Simulation summary

DFT (LDA) run on MgZn2S3 (space group Cc), strained +5.4% in shear between [001] and [010] finished: average electron effective mass = 0.20 m_0
DFT-PBE run on TaSnSe4, sheet, under an in-plane biaxial strain of +2% finished: work function φ = 5.43 eV
rev-vdW-DF2 run on 1T-chromium disulfide, uniaxial strain ε = -2.4% along [1-100] finished: strain averaged over the two transverse directions = 0.683 %
PET-MAD-S 1.6+D3(BJ) (machine-learned potential) run on Na3LiS4 (space group P-3m1) (remark: doubtful: the cell is unstable against strain in DFT) finished: modulus of rigidity (Hill average) = 13.88 GPa, polycrystalline Young's modulus (Hill) = 36.44 GPa, C11 = 63.56 GPa, C12 = 29.80 GPa, C13 = 10.18 GPa, C33 = 66.23 GPa